DFT results

r²SCAN+rVV10 predicts that SrCaCdP2 (Cmc21) has an average Bader charge of Sr of 1.45 e, an average Bader charge of Ca of 1.41 e, an average Bader charge of Cd of 0.33 e and an average Bader charge of P of -1.60 e.
r²SCAN+rVV10 gives Cs1 O1 Rb1 S1 Se1 Si1 (C2/m) an average Bader charge of Cs of 0.83 e, an average Bader charge of Rb of 0.82 e, an average Bader charge of Si of 2.91 e, an average Bader charge of O of -1.69 e, an average Bader charge of Se of -1.39 e and an average Bader charge of S of -1.47 e.